Simulation summary

Task: estimate the r²SCAN result for trigonal AgO3Pd2 (space group P-3m1, #164).
Answer: mean Bader basin volume (Ag) 18.5 Å³, mean Bader basin volume (Pd) 13.2 Å³ and mean Bader basin volume (O) 11.7 Å³

Q: What does r²SCAN give for monoclinic Ag2Ca8Ni (space group C2/m, #12)?
A: The mean Bader basin volume (Ca) is 24.8 Å³, the mean Bader basin volume (Ni) is 49.5 Å³ and the mean Bader basin volume (Ag) is 57.6 Å³.

Task: estimate the r²SCAN result for orthorhombic Mn2NiP2V (space group Pmc2_1, #26).
Answer: mean Bader basin volume (V) 9.9 Å³, mean Bader basin volume (Mn) 10.4 Å³, mean Bader basin volume (Ni) 11.0 Å³ and mean Bader basin volume (P) 15.8 Å³

Q: What does r²SCAN+rVV10 give for Sn2Te2Se (space group R-3m)?
A: The mean Bader basin volume (Sn) is 22.0 Å³, the mean Bader basin volume (Te) is 38.5 Å³ and the mean Bader basin volume (Se) is 28.0 Å³.

Task: estimate the r²SCAN result for orthorhombic Hf3NiP2 (space group Pnma, #62).
Answer: mean Bader basin volume (Hf) 14.9 Å³, mean Bader basin volume (Ni) 12.8 Å³ and mean Bader basin volume (P) 19.7 Å³

Q: What does r²SCAN give for hexagonal Eu2PdSi3 (space group P6/mmm, #191)?
A: The mean Bader basin volume (Eu) is 19.5 Å³, the mean Bader basin volume (Pd) is 24.2 Å³ and the mean Bader basin volume (Si) is 21.7 Å³.

Q: What does r²SCAN give for cubic AgAlCaZn (space group F-43m, #216)?
A: The mean Bader basin volume (Ca) is 12.7 Å³, the mean Bader basin volume (Ag) is 24.4 Å³, the mean Bader basin volume (Zn) is 21.0 Å³ and the mean Bader basin volume (Al) is 18.5 Å³.

Q: What does r²SCAN give for triclinic Pd7Pt4W (space group P-1, #2)?
A: The mean Bader basin volume (W) is 13.2 Å³, the mean Bader basin volume (Pd) is 14.4 Å³ and the mean Bader basin volume (Pt) is 16.5 Å³.

Q: What does r²SCAN give for hexagonal DyInPt (space group P-62m, #189)?
A: The mean Bader basin volume (Dy) is 16.5 Å³, the mean Bader basin volume (Pt) is 27.0 Å³ and the mean Bader basin volume (In) is 20.9 Å³.

Q: What does r²SCAN+U give for monoclinic CrLaMgO6Sn (space group Pc, #7)?
A: The mean Bader basin volume (La) is 16.9 Å³, the mean Bader basin volume (Mg) is 5.3 Å³, the mean Bader basin volume (Cr) is 7.7 Å³, the mean Bader basin volume (Sn) is 9.6 Å³ and the mean Bader basin volume (O) is 12.8 Å³.

Q: What does r²SCAN give for trigonal PdSr6Zn (space group P-31c, #163)?
A: The mean Bader basin volume (Sr) is 37.9 Å³, the mean Bader basin volume (Pd) is 63.4 Å³ and the mean Bader basin volume (Zn) is 74.1 Å³.

Q: What does r²SCAN+rVV10 give for monoclinic Ag(C4H4N2)(NO2) (space group C2/c, #15)?
A: The mean Bader basin volume (Ag) is 19.2 Å³, the mean Bader basin volume (C) is 9.0 Å³, the mean Bader basin volume (O) is 14.9 Å³, the mean Bader basin volume (N) is 12.0 Å³ and the mean Bader basin volume (H) is 5.4 Å³.

Task: estimate the r²SCAN result for rhombohedral O8Pd3Sr2 (space group R-3m, #166).
Answer: mean Bader basin volume (Sr) 17.7 Å³, mean Bader basin volume (Pd) 11.8 Å³ and mean Bader basin volume (O) 13.9 Å³

Q: What does r²SCAN give for W3Ru3Ir2 (space group Pmmm)?
A: The mean Bader basin volume (W) is 13.3 Å³, the mean Bader basin volume (Ru) is 14.2 Å³ and the mean Bader basin volume (Ir) is 16.8 Å³.

Q: What does r²SCAN give for hexagonal PdSbTi (space group P-62m, #189)?
A: The mean Bader basin volume (Ti) is 12.3 Å³, the mean Bader basin volume (Pd) is 19.2 Å³ and the mean Bader basin volume (Sb) is 23.8 Å³.

Task: estimate the r²SCAN+U result for monoclinic Ba2Cu2O6Pt (space group Cm, #8).
Answer: mean Bader basin volume (Ba) 22.7 Å³, mean Bader basin volume (Cu) 12.0 Å³, mean Bader basin volume (Pt) 12.6 Å³ and mean Bader basin volume (O) 12.8 Å³

Q: What does r²SCAN+rVV10 give for orthorhombic Bi2PtTe (space group Pnma, #62)?
A: The mean Bader basin volume (Pt) is 24.0 Å³, the mean Bader basin volume (Bi) is 25.3 Å³ and the mean Bader basin volume (Te) is 32.0 Å³.

Task: estimate the r²SCAN result for rhombohedral C3NO3Sc8 (space group R-3m, #166).
Answer: mean Bader basin volume (Sc) 10.0 Å³, mean Bader basin volume (C) 16.5 Å³, mean Bader basin volume (O) 13.6 Å³ and mean Bader basin volume (N) 14.0 Å³

Q: What does r²SCAN give for orthorhombic La2Pd3Zn5 (space group Ibam, #72)?
A: The mean Bader basin volume (La) is 22.3 Å³, the mean Bader basin volume (Pd) is 22.6 Å³ and the mean Bader basin volume (Zn) is 16.2 Å³.

Q: What does r²SCAN give for monoclinic NaO5PaTi (space group C2/c, #15)?
A: The mean Bader basin volume (Na) is 9.9 Å³, the mean Bader basin volume (Pa) is 15.9 Å³, the mean Bader basin volume (Ti) is 8.7 Å³ and the mean Bader basin volume (O) is 19.4 Å³.

Task: estimate the r²SCAN result for MoPt9In2 (space group P4/mmm).
Answer: mean Bader basin volume (Mo) 12.1 Å³, mean Bader basin volume (Pt) 16.9 Å³ and mean Bader basin volume (In) 12.9 Å³

Task: estimate the r²SCAN result for ScMg3Zn8 (space group P3m1).
Answer: mean Bader basin volume (Sc) 12.5 Å³, mean Bader basin volume (Mg) 6.6 Å³ and mean Bader basin volume (Zn) 20.1 Å³

Task: estimate the r²SCAN result for tetragonal Ga3GeSr (space group I4mm, #107).
Answer: mean Bader basin volume (Sr) 19.6 Å³, mean Bader basin volume (Ga) 20.9 Å³ and mean Bader basin volume (Ge) 25.1 Å³

Q: What does r²SCAN give for YAgAl (space group Pnma)?
A: The mean Bader basin volume (Y) is 16.7 Å³, the mean Bader basin volume (Ag) is 29.7 Å³ and the mean Bader basin volume (Al) is 17.9 Å³.